When Lu2NbVO8 (I-4) is calculated with optB88-vdW (remark: doubtful: it includes the strain energy of another functional's geometry), the energy of mixing ΔE_mix (reference states: LuVO4 and LuNbO4, both in space group I41/a) is 4.763 meV/atom.